Simulation summary

## orthorhombic Ba3HfS9Sn2 in Cmmm, on the lattice of Pb3HfSn2S9
PBEsol results
remark: doubtful
density of states within about 0.4 eV of the Fermi level: 0.203 states/eV per atom

## rhombohedral GePbSSe in R3m
MACE-MPA-0 (machine-learned potential) results
remark: without LO-TO splitting
highest zone-center phonon frequency: 192 cm⁻¹

## cubic AsGePt in F-43m
PBE results
lowest optical phonon at the zone centre (negative if imaginary): 151.5 cm⁻¹

## YBaCuFeO5 in P4mm, +3% uniaxial strain along [001]
MACE-MPA-0 (machine-learned potential) results
remark: doubtful: it relaxed to a cell whose proportions differ from the given one's by over 8%
volume: 14 Å³ per atom

## trigonal BrClCuLi in P3m1
PBEsol results
formation energy: -1.0 eV per atom

## Zr4CN3 in R-3m, +2.4% biaxial strain in the (0001) plane, other dimensions held
PW91 results
density of states within about 0.2 eV of the Fermi level: 0.311 states/eV per atom

## CsCl-type ruthenium monoaluminide, -1% biaxial strain in the (001) plane
MACE-MPA-0 (machine-learned potential) results
remark: without LO-TO splitting
highest zone-center phonon frequency: 300 cm⁻¹

## monoclinic ordered Ga0.75Al0.125In0.125P in Pm, -0.8% uniaxial strain along [010]
CHGNet 0.3.0+D3(BJ) (machine-learned potential) results
energy relative to the unstrained cell: 0.183 meV/atom
uniaxial stress, positive in tension: -0.360 GPa